{"formula": "orthorhombic B2AsP", "sg": "Pmc2_1", "xc": "r2SCAN+D4", "calculated band gap [eV]": 1.00}
{"formula": "trigonal PdAuCuSn2", "sg": "P3m1", "case": "(11-20) slab, 4.4 Å film", "xc": "HSE06", "calculated band gap [eV]": 0.00}
{"formula": "tetragonal ordered Rb0.8K0.2I", "sg": "I4/mmm", "case": "(001) slab, 18.1 Å film", "xc": "HSE06", "calculated band gap [eV]": 4.82}
{"formula": "rhombohedral LiSnBr3", "sg": "R3c", "xc": "HSE06", "calculated band gap [eV]": 3.47}
{"formula": "trigonal CaLaPd2As2", "sg": "P-3m1", "xc": "HSE06", "calculated band gap [eV]": 0.00}
{"formula": "monoclinic MgPbSe2", "sg": "C2/m", "case": "(100) slab, 16.2 Å film", "xc": "HSE06", "calculated band gap [eV]": 1.46}
{"formula": "InGaTe", "sg": "P3m1", "case": "(11-20) surface, 6.2 Å film", "xc": "HSE06", "calculated band gap [eV]": 0.00}
{"formula": "orthorhombic Sr6SnGeO2", "sg": "Imm2", "xc": "PBEsol", "calculated band gap [eV]": 0.00}
{"formula": "trigonal MgLaNi2Ga2", "sg": "P-3m1", "case": "(11-20) slab, 6.3 Å film", "xc": "HSE12s", "calculated band gap [eV]": 0.00}
{"formula": "orthorhombic W3Mo2Ni", "sg": "Amm2", "case": "(010) slab, 6.4 Å film", "xc": "HISS", "calculated band gap [eV]": 0.00}
{"formula": "monoclinic NbV2Cr", "sg": "C2/m", "xc": "HSE06", "calculated band gap [eV]": 0.00}
{"formula": "orthorhombic BaSr2Pd", "sg": "Cmcm", "case": "(001) slab, 20.7 Å film", "xc": "r2SCAN+SOC", "calculated band gap [eV]": 0.00}
{"formula": "orthorhombic Sr2Al2O5", "sg": "Ima2", "xc": "HSE06", "calculated band gap [eV]": 4.66}
{"formula": "tetragonal Na5PO4Te", "sg": "P4/nmm", "xc": "HISS", "calculated band gap [eV]": 4.01}
{"formula": "hexagonal SrCaSi", "sg": "P-62m", "xc": "HSE06", "calculated band gap [eV]": 0.38}
{"formula": "RbNaSe", "sg": "P4/nmm", "case": "(100) surface, 9.6 Å film", "xc": "HSEsol", "calculated band gap [eV]": 2.49}
{"formula": "orthorhombic Cu2InSn", "sg": "Pmc2_1", "xc": "r2SCAN", "calculated band gap [eV]": 0.00}
{"formula": "monoclinic RuSeTe", "sg": "P2_1/c", "case": "(001) slab, 12.3 Å film", "xc": "HSE06", "calculated band gap [eV]": 1.42}
{"formula": "monoclinic ordered Hg0.6Zn0.4S", "sg": "Cm", "xc": "HSE06", "calculated band gap [eV]": 1.29}
{"formula": "monoclinic Mo2VS3Se3", "sg": "Cm", "case": "nanosheet, 1 layer", "xc": "r2SCAN+D3(BJ)", "calculated band gap [eV]": 0.00}
{"formula": "ZrAg4", "sg": "I4/m", "xc": "PBEsol", "calculated band gap [eV]": 0.00}
{"formula": "monoclinic SrTlO2Br", "sg": "P2_1/m", "case": "(010) slab, 8.7 Å film", "xc": "HSE03", "calculated band gap [eV]": 3.25}
{"formula": "cubic BaNiSb", "sg": "P2_13", "case": "(001) slab, 13.6 Å film", "xc": "HSEsol", "calculated band gap [eV]": 0.00}
{"formula": "TaSnSSe3", "sg": "Pm", "case": "sheet, 2 layers", "xc": "LDA", "calculated band gap [eV]": 0.00}